Q: What does r²SCAN+rVV10 give for InCu6P3 [Imm2]?
A: The volume is 14.4 Å³/atom.

Task: estimate the r²SCAN+U result for Y2NiSiO6 [P21/c].
Answer: largest atomic magnetic moment 1.64 μB, μ_0M_s 0.00 T and energy by which FM order is favored over the best competing order -7 meV per magnetic atom

Task: estimate the HSE06 result for ReTa4Ba3O15 [P4/mbm].
Answer: volume 13.7 Å³/atom

Task: estimate the r2SCAN result for 6H-TcBaO3.
Answer: bulk elastic modulus 141 GPa

Task: estimate the PBEsol+DMFT at 600 K with a fixed double counting, paramagnetic result for Sn2InRh4Co2Ti2Li [I4/mmm] (double counting: fixed, bands: pbesol, kelvin: 600).
Answer: gap in the paramagnetic DMFT spectral function 0.0 eV, DMFT mass renormalization 1.62, γ_DMFT per f.u. 40.5 mJ/(mol K²), maximum persistent local magnetic moment along one axis in the paramagnetic state (DMFT) 0.51 μB and maximum instantaneous local moment along a single axis (DMFT) 1.55 μB

Task: estimate the derived from DFT (r²SCAN) result for Na21CaZr12O35(NO2) [Cm] (start: r²SCAN).
Answer: r²SCAN bandgap before the G₀W₀ correction 2.95 eV

Task: estimate the PBEsol+DMFT at 600 K with a fixed double counting, paramagnetic result for FeY3C4 [Immm] (double counting: fixed, bands: pbesol, kelvin: 600).
Answer: gap in the paramagnetic DMFT spectral function 0.0 eV, DMFT mass renormalization 1.48, γ_DMFT per f.u. 13.7 mJ/(mol K²), maximum persistent local magnetic moment along one axis in the paramagnetic state (DMFT) 0.74 μB and maximum instantaneous local moment along a single axis (DMFT) 1.93 μB

Q: What does r²SCAN+rVV10 give for PtV2Te3 [P21/m]?
A: The formation enthalpy is -0.39 eV per atom.

Task: estimate the r2SCAN result for VIn2Cd4Li5S12 [P-4].
Answer: density 3.46 g/cm³ and cohesive energy per atom 3.41 eV per atom

Task: estimate the derived from the RPA on formation and cohesion (on r²SCAN's orbitals) result for In2PbS4 [Pnma].
Answer: formation energy per sulfur atom in the random phase approximation -1.29 eV

Q: What does r2SCAN give for AlGaCo [F-43m]?
A: The formation enthalpy is -0.14 eV per atom.

Q: What does r2SCAN give for a (100)-oriented surface of Hg2Li3NaO4 [Pm]?
A: The surface energy per unit area is 0.40 J/m².

Task: estimate the r²SCAN+rVV10 result for PbCdPd2 [Fm-3m].
Answer: formation enthalpy -0.33 eV per atom

Task: estimate the r²SCAN+rVV10 result for TeClF3 [P4_1].
Answer: volume 21.6 Å³/atom

Q: What does r2SCAN give for MoW2N3 [P-62m]?
A: The formation enthalpy is -0.26 eV per atom.

Q: What does PBEsol+DMFT at 600 K, paramagnetic give for V4HfO6 [P-31m]?
A: The maximum instantaneous local moment along a single axis (DMFT) is 2.93 μB, the maximum persistent local magnetic moment along one axis in the paramagnetic state (DMFT) is 2.83 μB and the DMFT band gap in the paramagnetic phase is 1.1 eV.

Task: estimate the r2SCAN result for ZnSr2I6 [C2/m].
Answer: volume 44.6 Å³/atom

Task: estimate the r2SCAN result for Mo3YO6 [C2/m].
Answer: volume 11.9 Å³/atom

Q: What does r²SCAN+U give for CsCeMnCl7 [P42/mmc]?
A: The largest atomic magnetic moment is 4.47 μB, the μ_0M_s is 0.00 T and the energy by which FM order is favored over the best competing order is -7 meV per magnetic atom.

Q: What does r²SCAN+U give for MoFeLaSrO6 [P2_1]?
A: The modulus of elasticity in shear is 60 GPa and the E-modulus is 159 GPa.

Task: estimate the r2SCAN result for Ca2FeNbO6 [P1].
Answer: bulk elastic modulus 163 GPa

Q: What does r2SCAN give for Cr5B4 [Pnma]?
A: The density is 6.30 g/cm³, the decomposition energy (negative if stable) is 88 meV atom⁻¹, the cohesive energy per atom is 4.98 eV per atom and the DOS at EF is 0.61 per eV per atom.

Q: What does r2SCAN give for Ni3V5Hf2 [Pmma]?
A: The density is 9.31 g/cm³, the decomposition energy (negative if stable) is 57 meV atom⁻¹, the cohesive energy per atom is 5.22 eV per atom and the DOS at EF is 1.00 per eV per atom.

Task: estimate the r2SCAN result for Pd9Co3Te8 [C2].
Answer: modulus of elasticity in shear 30 GPa and E-modulus 79 GPa

Task: estimate the r2SCAN result for Au4Cu2O3 [R-3m].
Answer: magnetization M 0.00 μB/atom

Task: estimate the r2SCAN result for Sr2GeO3 [P2_1/c].
Answer: formation enthalpy -2.49 eV per atom

Q: What does r2SCAN give for LiBH4 [P-42_1m]?
A: The volume is 8.7 Å³/atom.

Q: What does r2SCAN give for V4Cu3O12 [Im-3]?
A: The modulus of elasticity in shear is 127 GPa and the E-modulus is 325 GPa.

Q: What does r²SCAN+U give for InMn2F5 [P2_1]?
A: The computed lowest direct bandgap is 3.55 eV.

Q: What does r2SCAN give for IrRhMn2 [Cmmm]?
A: The exothermicity of the F2 uptake reaction is 7.88 eV per molecule and the gravimetric F2 uptake in the first step is 8.0 %.

Q: What does r²SCAN+rVV10 give for SnCuP [P-3m1]?
A: The volume is 18.2 Å³/atom.

Task: estimate the r²SCAN+rVV10 result for TaGa2Cu2Se5 [Cm].
Answer: density 6.55 g/cm³, decomposition energy (negative if stable) 104 meV atom⁻¹, cohesive energy per atom 4.16 eV per atom and DOS at EF 0.16 per eV per atom